r²SCAN predicts that Ti4Cu (I4/mmm) has a ρλ figure of merit for c-axis transport of 14.30 10⁻¹⁶ Ω m².
r²SCAN predicts that IrInS (Pmn21, #31) has a frequency of the lowest Γ-point optical mode (negative values denote imaginary frequencies) of 69.92 cm⁻¹, a Tr(κ_L)/3 at 300 K of 11.98 W m⁻¹ K⁻¹ and an isotopically pure lattice thermal conductivity κ_pure at 300 K, averaged over x, y and z of 12.28 W m⁻¹ K⁻¹.